Simulation summary

HSE06 gives a Si_i center in 4H-carborundum (4H polytype, charge +1, spin 1/2, about C1 symmetry, nucleus: C with 5 Si at 1.86 to 2.04 Å, 2.0 Å from the atom with the most spin) (remark: this charge is never the stable one; probably depends on the cell's size; sensitive to the k-mesh; rough, as it's sensitive to the k-mesh) an A_iso(¹³C) of 69.4 MHz and a dipolar ¹³C hyperfine coupling constant T (A∥ = a_iso + 2T) of -1.07 MHz. DD-PBE0 on HSE06 geometries gives a Pd_C center in cubic carbon (C) (space group Fd-3m) (charge -2, spin 1, about C3v symmetry, nucleus: C with 3 C at 1.47 to 1.49 Å and 1 Pd at 1.88 Å, 1.88 Å from the atom with the most spin, mean of 3 alike) an A_iso(¹³C) of 15.1 MHz, a dipolar ¹³C hyperfine coupling constant T (A∥ = a_iso + 2T) of 15.5 MHz and a net spin within the atom's Voronoi cell of 0.252 electrons.